Calculated properties

reaction MoCp(CO)2(NO)* → Mo(cyclo[CCHCHCHCH])(CO)2(NO)* + H* on Mo(321) precovered with 10.8 H per nm², surface cell area 1.67 nm² by RPBE//rev-vdW-DF2 (remark: an adsorbed state may be short-lived) -> activation energy (Ea) relative to the adsorbed reactant state 1.75 eV
CH2C(C)C(C)CH2(ads) → 2 CH2CC(ads) on RuAl(110) with Al/Ru termination by RPBE//rev-vdW-DF2 -> activation energy (Ea) relative to the adsorbed reactant state 0.95 eV
reaction Mo(N(CH3)2)3* → Mo(N(CH3)2)2* + N(CH3)2* on Mo/Si-terminated tetragonal MoSi2(110) by r²SCAN+rVV10//rev-vdW-DF2 (remark: the same calculation in rev-vdW-DF2 missed its lab check) -> activation energy (Ea) relative to the adsorbed reactant state 0.96 eV
the reaction Ru(Me-amd)2(CO)2* → Ru(Me-amd)2(CO)* + CO* on Ru(10-15) precovered with 5.9 O per nm², 1.69 nm² cell, Me-amd: N,N'-dimethylacetamidinate by optB88-vdW//rev-vdW-DF2 (remark: the same calculation in rev-vdW-DF2 missed its lab check on clean surfaces' barriers; the layer rearranges into a higher form than its reference, and a lower one may exist; the search may have missed a lower arrangement of the layer; only an estimate, as no saddle converged) -> activation energy (Ea) relative to the adsorbed reactant state 0.55 eV, transition-state energy referenced to the vapour-phase reactant -3.38 eV